Computed values

Compound & Space group & System & Theory & Remark & Result \\
\hline
LaNaO$_6$Ti$_2$ & P4/mmm, No. 123 & - & r²SCAN & doubtful & harmonic mean of the directional hole effective masses 1.232 m_e \\
HfO$_4$Zr & P$\bar{4}$m2, No. 115 & +1% strain applied along the [001] axis & PBE & doubtful & harmonic mean of the directional hole effective masses 1.299 m_e \\
HfMg$_4$O$_8$Si & C2/m, No. 12 & +1% strain applied along the [010] axis & PBE & doubtful & harmonic mean of the directional hole effective masses 3.711 m_e \\
VReSe₄ & - & 2D slab & PBEsol & - & harmonic mean of the directional hole effective masses 1.364 m_e \\
antifluorite Li$_2$Te & - & - & TASK & - & harmonic mean of the directional hole effective masses 0.576 m_e \\
LaLuO$_3$ & C2/m, No. 12 & -1.5% strain applied along the [010] axis & PBE & doubtful & harmonic mean of the directional hole effective masses 2.071 m_e \\
Ga$_2$In$_2$SeTe$_3$ & Fmm2, No. 42 & under biaxial strain of +3% in the (100) plane & r²SCAN & - & harmonic mean of the directional hole effective masses 0.433 m_e; energy relative to the unstrained structure 5.160 meV/atom; mean in-plane stress σ$_∥$ (positive = tensile) 0.885 GPa \\
Pb$_4$SeSnTe$_4$ & Imm2, No. 44 & +2.4% strain applied along the [001] axis & PBE & - & harmonic mean of the directional hole effective masses 0.128 m_e; energy relative to the unstrained structure 1.690 meV/atom; longitudinal stress in uniaxial tension (+) or compression (−) 0.644 GPa \\
Al$_4$SSe$_3$ & P3m1, No. 156 & - & mBJ & - & harmonic mean of the directional hole effective masses 0.719 m_e \\
GeO$_8$Si$_2$Sn & Imm2, No. 44 & +0.5% strain applied along the [010] axis & r²SCAN & - & harmonic mean of the directional hole effective masses 1.366 m_e; energy relative to the unstrained structure 0.247 meV/atom; longitudinal stress in uniaxial tension (+) or compression (−) 2.229 GPa \\
GeO$_4$Si & Fmmm, No. 69 & 12 GPa & PBE & doubtful & harmonic mean of the directional hole effective masses 1.870 m_e \\
I$_6$PbSn & R3, No. 146 & under uniaxial strain of -2.4% in the [11$\bar{2}$0] direction, other dimensions fixed & r2SCAN+D3(BJ) & - & harmonic mean of the directional hole effective masses 0.968 m_e; energy relative to the unstrained structure 1.720 meV/atom; longitudinal stress in uniaxial tension (+) or compression (−) -0.534 GPa \\
AlGaN$_2$ & P3m1, No. 156 & - & TASK & - & harmonic mean of the directional hole effective masses 0.766 m_e \\
Ge$_3$O$_8$Si & P2/m, No. 10 & under biaxial strain of +2% in the (100) plane & revTPSS & - & harmonic mean of the directional hole effective masses 1.523 m_e; energy relative to the unstrained structure 9.399 meV/atom; mean in-plane stress σ$_∥$ (positive = tensile) 8.354 GPa \\
Au$_6$Cs$_4$S$_5$ & P31m, No. 157 & 0.5 GPa & r²SCAN & - & harmonic mean of the directional hole effective masses 2.502 m_e \\
Cd$_3$S$_2$Se & Cm, No. 8 & under biaxial strain of -0.75% in the (100) plane & PBEsol & - & harmonic mean of the directional hole effective masses 0.259 m_e; energy relative to the unstrained structure 0.757 meV/atom; mean in-plane stress σ$_∥$ (positive = tensile) -0.505 GPa \\
Cl$_6$K$_5$Rb & C2/m, No. 12 & under biaxial strain of +2.25% in the (100) plane & LDA & - & harmonic mean of the directional hole effective masses 1.528 m_e \\
AlGa$_2$In$_3$N$_6$ & P31m, No. 157 & -1.5% strain applied along the [0001] axis & PBEsol & - & harmonic mean of the directional hole effective masses 0.276 m_e; energy relative to the unstrained structure 2.455 meV/atom; longitudinal stress in uniaxial tension (+) or compression (−) -3.937 GPa \\
Mg2SiO4 & P-3m1 & +2% uniaxial strain along [0001] & PBEsol & doubtful & harmonic mean of the directional hole effective masses 3.591 m_e \\
TiSiO4 & P-421m & - & LAK & - & harmonic mean of the directional hole effective masses 1.912 m_e \\
rutile O$_2$Sn & - & under biaxial strain of -1% in the (001) plane & GLLB-SC & - & harmonic mean of the directional hole effective masses 1.866 m_e \\
tetragonal BaCaZr₂O₆ & I-42m & cell parameters taken from BaSrZr₂O₆ & r²SCAN & doubtful & harmonic mean of the directional hole effective masses 1.450 m_e \\
MgS$_2$Zn & Cm, No. 8 & - & r²SCAN & - & harmonic mean of the directional hole effective masses 0.617 m_e \\
GeN$_2$Sn & Ima2, No. 46 & - & r²SCAN & - & harmonic mean of the directional hole effective masses 0.584 m_e \\
C$_5$GeSi$_4$ & R3m, No. 160 & - & PBEsol & - & harmonic mean of the directional hole effective masses 0.595 m_e \\
Mg$_4$O$_8$SnZr & P2/m, No. 10 & under biaxial strain of +4.5% in the (001) plane & LAK & doubtful & harmonic mean of the directional hole effective masses 1.565 m_e \\
BaO$_6$SrTi$_2$ & P4mm, No. 99 & (001) in-plane biaxial strain of +3%, no out-of-plane cell relaxation & rSCAN & - & harmonic mean of the directional hole effective masses 1.249 m_e; energy relative to the unstrained structure 26.54 meV/atom; mean in-plane stress σ$_∥$ (positive = tensile) 11.14 GPa \\
GeO$_8$Si$_3$ & C2/m, No. 12 & under biaxial strain of -0.5% in the (001) plane & PBEsol & - & harmonic mean of the directional hole effective masses 1.257 m_e; energy relative to the unstrained structure 0.707 meV/atom; mean in-plane stress σ$_∥$ (positive = tensile) -2.523 GPa \\
Al$_4$As$_2$InP$_3$ & R3m, No. 160 & (0001) in-plane biaxial strain of +2.4%, no out-of-plane cell relaxation & PBE & - & harmonic mean of the directional hole effective masses 0.266 m_e; energy relative to the unstrained structure 13.67 meV/atom; mean in-plane stress σ$_∥$ (positive = tensile) 3.793 GPa \\
Al$_2$GaN$_4$Sc & Cm, No. 8 & 2.5 GPa & PBEsol & - & harmonic mean of the directional hole effective masses 1.622 m_e \\
Ge$_3$Se$_4$Sn & Pm, No. 6 & under uniaxial strain of +2% in the [100] direction, other dimensions fixed & rev-vdW-DF2 & doubtful & harmonic mean of the directional hole effective masses 0.422 m_e \\
BaPbO3 & Imma & - & r²SCAN & doubtful: two programs disagree under PBEsol & harmonic mean of the directional hole effective masses 0.637 m_e \\